Calculated properties

1. amorphous In-Ga-Zn-O (In:Ga:Zn = 3:1:1), O atom (neighbours Ga at 1.86 Å (which has 4 O), Ga at 2.06 Å (4 O), In at 2.18 Å (6 O), In at 2.33 Å (6 O); 2.35 Å from the defect) at an O vacancy (charge 0; the missing O was bonded to 1 In and 2 Ga; nearest metals Ga at 1.6 Å, In at 1.7 Å, Ga at 2.4 Å, Zn at 2.6 Å and In at 3.4 Å): r2SCAN with a full core hole (remark: such values missed their lab check; a learned potential made the glass) O K-edge NEXAFS onset shift referenced to the same atom without the defect -0.03 eV, E_centroid(with defect) − E_centroid(without defect) for the same atom's O K-edge absorption -0.26 eV
2. amorphous InGaZnO₄ with a low mass density of 4.75 g cm⁻³, O atom (bonded to 1 In and 2 Ga; 2.98 Å from the defect) at an O vacancy holding two H (charge 0; as two H on metals; the missing O was bonded to 1 In, 1 Ga and 1 Zn; nearest metals Ga at 2.0 Å, Zn at 2.2 Å, In at 2.2 Å, Ga at 3.0 Å and Zn at 3.7 Å): HSE06 on r2SCAN geometries (remark: such values missed their lab check; a learned potential made the glass) ¹⁷O quadrupole coupling constant (C_Q) 5.23 MHz
3. the reaction 2 Ni(EtCp)2(g) + 4 SiHCl3(g) → Ni2Si(s) + 4 EtCpH(g) + 3 SiCl4(g), EtCpH: 1-ethylcyclopentadiene: rev-vdW-DF2 (remark: this method missed its lab check, putting depositions too far uphill) ZPE-uncorrected reaction energy (electronic energies only) -3.44 eV, free energy of reaction, ΔGr, at 200 °C and a partial pressure of 1 bar for each gas -3.71 eV, free energy of reaction, ΔGr, at 300 °C and a partial pressure of 1 bar for each gas -3.80 eV, free energy of reaction, ΔGr, at 400 °C and a partial pressure of 1 bar for each gas -3.89 eV
4. adsorbed Ti adatom on a free-standing single puckered layer of SnS: dielectric-dependent range-separated hybrid r2SCAN (remark: the same atoms are lower as another defect; one charge is never the lowest in HSE06 (negative U); such values missed their lab check) (0/1+) donor level above the valence band 1.63 eV, (0/1+) donor level below the conduction band 1.45 eV, (+1/0) transition level referenced to vacuum -4.04 eV, (1-/0) acceptor level above the valence band 1.60 eV, (1-/0) acceptor level below the conduction band 1.48 eV, (0/-1) transition level referenced to vacuum -4.07 eV
5. 4H-SiC, carbon divacancy (V_{C}–V_{C}), on a hexagonal C lattice site and a quasi-cubic C lattice site, respectively, total spin moment 0 μB in the +2 charge state and 1 μB in the +1 charge state: DD-r2SCAN + one-dimensional multiphonon theory with HSE06 coupling (remark: from an extrapolated curve; other routes probably dominate; such values missed their lab check badly, and real capture can be far faster) electron trapping cross-section at room temperature, direct multiphonon mechanism, trap charge +2 before capture 1.1e-22 cm²
6. amorphous In-Ga-Zn-O (In:Ga:Zn = 4:2:3), Ga atom (bonded to 4 O; 3.34 Å from the defect) at an O vacancy holding two H (charge +2; as one H on metal and a hydroxyl; the missing O was bonded to 4 In; nearest metals In at 2.1 Å, In at 2.3 Å, In at 2.6 Å, In at 2.6 Å and In at 3.3 Å): DFT-r2SCAN (remark: such values missed their lab check; a learned potential made the glass) ⁷¹Ga quadrupolar coupling constant C_Q 20.3 MHz, asymmetry parameter of the nuclear quadrupole interaction 0.74
7. molybdenum interstitial in amorphous Ti₃₇Al₂₇C₃₆, starting positions at the largest voids, after relaxation, mean over sites: DFT-r2SCAN (remark: a learned potential made the glass) magnetic moment of Mo at the saddle point of the lowest-barrier hop 0.0 Bohr magnetons, shortest interatomic distance to Mo at the saddle point of the minimum-barrier jump 2.36 Å
8. β-Si3N4(0001) with 6.0 NH2 and 6.0 NH per nm², after adsorbing 2.7 HF per nm², 1.50 nm² cell: r2SCAN+rVV10 N_broken (back bonds, per cell) 0.0
9. gas-phase reaction Mo(N(CH3)2)4 + cyclo[CH2SiH2CH2SiH2] → Mo(CH2SiH2CH2SiH2N(CH3)2)(N(CH3)2)3, second reactant: a molecular model of a carbosilane ring of two Si; surface modeled: a low-k organosilicate: PBE0-D3(BJ)//ωB97X-D3(BJ) (remark: not checked against measurements; another of the model's groups binds in the highest saddle, which may lie too low) enthalpy barrier at 298 K with respect to the free reactants on the singlet potential energy surface 54.6 kJ/mol
10. gaseous MoCp(OMe)2⁻, triplet, anion of: (cyclopentadienyl)dimethoxomolybdenum: ωB97X-D3(BJ) lowest single-ligand methoxide spin population (Hirshfeld analysis) 0.10, maximum Hirshfeld spin population on a single methoxide ligand 0.11
11. amorphous In-Ga mixed oxide with a molar In-to-Ga ratio of 1:1, O atom (bonded to 3 Ga; 3.05 Å from the defect) at interstitial H (charge -1; as a hydroxyl; nearest metals Ga at 2.5 Å, Ga at 2.5 Å, Ga at 2.5 Å, In at 2.5 Å and Ga at 3.1 Å): DFT-r2SCAN (remark: not checked against measurements; a learned potential made the glass; metals trap two of the electrons, and in HSE06 such forms are almost never as stable as charge +1; includes a lasting rearrangement of the glass; without the cell's charged background, about 0.2 eV higher per unit of positive charge; with the core hole its sign may differ) O 1s BE shift (initial state only) vs. mean O BE of the defect-free film -0.47 eV, defect-induced initial-state shift in the O 1s binding energy of the same atom -0.84 eV
12. alpha-quartz SiO₂, Fe interstitial defect (Feᵢ), spin-polarized, total moment 4 μB at charge state 0 and 3 μB at charge state -1: HISS (remark: the carrier changes its orbital on the way; one vibration describes it poorly; such barriers missed their lab check, and real ones can be far lower) Marcus-theory energy barrier to electron capture, initial charge 0 0.01 eV
13. reaction Si2H6* → 2 SiH3* on Si-terminated C54-TiSi2(111) precovered with 3.7 N(CH3)2 per nm², surface cell area 1.36 nm²: rev-vdW-DF2 (remark: not checked against measurements; an adsorbed state may be short-lived; it may split as it lands) surface reaction energy ΔE, each adsorbate in its own cell -0.08 eV
14. H-terminated GaN(000-1), reaction Al(CH3)3(g) + H* → Al(CH3)2* + CH4(g) (exchange with a surface group; the molecule's C atom bonds to the surface group's H atom, and the rest of the molecule stays on the surface) at a surface N atom, H coverage of 3/4 monolayer, surface supercell of 1.05 nm²: ωB97M-V//r2SCAN+rVV10 (remark: not checked against measurements) activation barrier from the adsorbed state 1.58 eV, ETS relative to separated reactants -0.80 eV, reverse barrier from the adsorbed products 1.10 eV
15. trigonal Te (space group P3₁21, #152), Ti interstitial defect (Tiᵢ): r2SCAN+rVV10 (remark: this charge state isn't settled) Bader charge of the Ti atom in charge state +3 1.42 e, Bader charge of the Ti atom in charge state +2 1.42 e, Bader charge of the Ti atom in charge state +1 1.35 e, Bader charge of the Ti atom in charge state -1 1.36 e
16. interstitial H in non-crystalline Ga₂O₃, charge -1, H bonded to an O whose Ga neighbours lie at 1.96 and 2.12 Å, next O at 2.7 Å from the H: DFT-r2SCAN (remark: a learned potential made the glass; this method's wavenumbers just missed their lab check) ν_O-H (harmonic) 3742 1/cm, d(O–H) 0.967 Å, net Bader charge of H 0.57 e
17. gaseous GeF2I2, name: difluorodiiodogermane: r2SCAN-D4//ωB97X-D3(BJ) (remark: not checked against measurements; probably a little low, as the bonds to iodine come out too short) vertical electron affinity 1.22 eV, anion VDE 3.37 eV
18. gas-phase dissociative electron attachment e⁻ + AlH2(NMe2) → AlH2 + NMe2⁻: B2GP-PLYP-D3(BJ)//ωB97X-D3(BJ) (remark: not checked against measurements) minimum energy thermochemically required for the reaction at 0 K 3.62 eV
19. reaction Ru(cymene)(tmm)* → Ru(CH2C(CH)CH2)(cymene)* + H* on Ru(0001) precovered with 5.0 H per nm², 1.59 nm² cell, cymene: p-cymene, tmm: trimethylenemethane: rev-vdW-DF2 (remark: the search may have missed a lower arrangement of the layer) C-H separation at the saddle point for the dissociating bond 1.58 Å, ν_imag of the transition state (magnitude, slab frozen) 963 1/cm, net charge on the adsorbate at the saddle point (Bader partitioning) -0.01 e, ΔZPE‡ (forward) -0.15 eV
20. aqueous [Ir(NH3)2(H2O)4]⁴⁺, octahedral, doublet: ωB97M-V/SMD//B3LYP-D4 with 12 explicit outer waters (remark: a ligand is largely a radical, so the oxidation state is only formal) total charge on the outer waters from IAO population analysis 1.60 e
21. oxygen vacancy in amorphous In–Zn–O (In:Zn = 1:2), 156-atom cell, configuration 3: HSE06 (relaxed in HSE06) + transition-state theory with r2SCAN prefactors (remark: a learned potential made the glass; not checked against measurements) log10 of the defect diffusion coefficient in cm²/s at 100 °C, with the Fermi level at the CBM and trapping at charge 0 -19.2, log10 of the defect diffusion coefficient in cm²/s at 200 °C, with the Fermi level at the CBM and trapping at charge 0 -15.6, log10 of the defect diffusion coefficient in cm²/s at 300 °C, with the Fermi level at the CBM and trapping at charge 0 -13.2, log10 of the defect diffusion coefficient in cm²/s at 400 °C, with the Fermi level at the CBM and trapping at charge 0 -11.5
22. regular Si-Si bond with added 2 H near the interface of SiO2 on Si(001), 0.2 Å from interface 2 on the amorphous SiO₂ side: DFT-HSE06 (remark: one site in one model; one charge is only metastable; the passivant doesn't stay bonded at the defect; the defect moves or rebonds away from this site; this method missed its lab check) thermodynamic charge-state transition energy (+1/0) from the top of the silicon valence band -1.10 eV
23. orthorhombic magnesium ruthenium boride (Mg₂Ru₅B₄) (space group Pbam, #55), geometry optimized at the r²SCAN level, axis convention c < a < b: LAK G/A (ballistic) across (111) 0.506 ×10¹⁵ S/m²
24. amorphous In-Ga-Zn oxide (In:Ga:Zn = 5:1:6), O atom (bonded to 3 In and 1 Zn; 3.18 Å from the defect) at an O vacancy holding two H (charge +2; as one H on metal and a hydroxyl; the missing O was bonded to 1 In and 3 Zn; nearest metals Zn at 1.8 Å, In at 2.0 Å, Zn at 2.4 Å, Zn at 2.4 Å and In at 3.6 Å): LAK on r2SCAN geometries (remark: such values missed their lab check; a learned potential made the glass; includes a lasting rearrangement of the glass) ¹⁷O quadrupole coupling constant (C_Q) 2.22 MHz
25. reaction SnF₃(OH)(g) → SnF₃(g) + OH(g): ωB97M-V//ωB97X-D3(BJ) (remark: not checked against measurements) bond cleavage energy at 0 K 3.60 eV
26. ligand exchange [WO(O₂)(OH)₂(H₂O)₂] + H₂O₂ → [WO(O₂)₂(H₂O)₂] + 2 H₂O in water, ligand, in any protonation state: peroxide: ωB97M-V/SMD//B3LYP-D4 with no outer waters (remark: not checked against measurements, and ωB97M-V/SMD's mean absolute error on binding constants is 8.1 log units) log K value for the reaction at 25 °C 2.4, standard Gibbs free energy of reaction at 25 °C -13.9 kJ/mol
27. Ir6 cluster adsorbed on monolayer MoS₂, minimum-energy configuration found, non-reacted with the surface: DFT-PBEsol (remark: the same calculation in r2SCAN+rVV10 missed its lab check; the program warned about an electronic state) detachment energy of one atom to an isolated adatom 1.68 eV
28. otherwise hydrogen-terminated Si(110) surface, band of the Si-H stretch of SiH bonded to three Si (mixed with the Ge-H stretch of GeH3 bonded to Si; 2 modes per cell) at the reacting site before the step GeH3* → GeH* + H2(g) (at two bonded surface atoms (Si-GeH3 and Si-H)), cell area 1.3 nm²: rev-vdW-DF2 intensity-weighted band centre (harmonic) 2079 1/cm
29. the reaction cyclo[CH2CHCHCHCHCH]* → C6H6* + H* on Si-terminated Mo5Si3(110): harmonic transition-state theory on optB88-vdW//rev-vdW-DF2 (remark: the same calculation in rev-vdW-DF2 missed its lab check on barriers) log10 kf(200 °C) in s⁻¹ 4.8, log10 kf(300 °C) in s⁻¹ 6.3, log10 kf(400 °C) in s⁻¹ 7.4, log10 of the reverse rate constant in s⁻¹ at 300 °C, per site at unit coverages 4.4
30. gas-phase dissociative electron attachment e⁻ + Mg(OMe)2 → Mg(OMe) + OCH3⁻: B2GP-PLYP-D3(BJ)//ωB97X-D3(BJ) (remark: not checked against measurements) minimum energy thermochemically required for the reaction at 0 K 2.54 eV
31. Cu_3 on clean W-terminated WC(0001), minimum-energy configuration found, non-reacted with the surface: r2SCAN+rVV10 (remark: this method missed its lab check) energy per atom to break the cluster up completely into isolated adatoms on the surface 0.13 eV, detachment energy of one atom to an isolated adatom 0.38 eV, per-atom energy with the bulk metal as zero 0.18 eV, per-atom atomization energy of the supported cluster, to free atoms and the bare surface 3.95 eV
32. amorphous In-Ga mixed oxide with a molar In-to-Ga ratio of 1:2, O atom (bonded to 1 In and 2 Ga; 2.90 Å from the defect) at an O vacancy holding two H (charge 0; as two H on metals; the missing O was bonded to 1 In and 2 Ga; nearest metals Ga at 1.9 Å, In at 2.4 Å, In at 3.1 Å, Ga at 3.3 Å and Ga at 3.4 Å): HSE06 on r2SCAN geometries (remark: such values missed their lab check; a learned potential made the glass; includes a lasting rearrangement of the glass) ¹⁷O quadrupole coupling constant (C_Q) 5.96 MHz